Calculated properties

Crystal, Symmetry, Functional, Frequency of the most intense IR-active phonon [cm-1], Maximum IR mode intensity [km/mol], Total infrared intensity [km/mol], max. polar LO freq. [cm-1]
clinocervantite (diantimony tetroxide), -, r²SCAN, 425, 495, 2839, 797
tetragonal K2MgCl4, I4/mmm, r2SCAN+rVV10 and r2SCAN, 326, 439, 1229, 369
monoclinic CsBiO2, C2/c, r²SCAN, 221, 1123, 2155, 595
triclinic ZnIn2Se3S, P1, r2SCAN+rVV10 and r2SCAN, 306, 266, 1483, 327
Hg2AsCl2, C2/m, r2SCAN+rVV10 and r2SCAN, 84, 100, 684, 288
tetragonal CaTiN2, P4/nmm, r²SCAN, 478, 4755, 7666, 877
CaCuScTe2Se, Cmcm, r²SCAN, 153, 498, 2375, 254
orthorhombic Ba2ScAlSe5, Cmc21, r2SCAN+rVV10 and r2SCAN, 172, 704, 2751, 417
Ba2SrCaSe4, P2/m, r2SCAN+rVV10 and r2SCAN, 123, 298, 1769, 218
monoclinic SnSe5, C2/m, r2SCAN+rVV10 and r2SCAN, 20, 1651, 3441, 270
orthorhombic SrAl2Te2Se2, Cccm, r2SCAN+rVV10 and r2SCAN, 329, 575, 2051, 384
Zn2Fe3RhO8, R-3m, r2SCAN+U and HSE06, 356, 3203, 9764, 654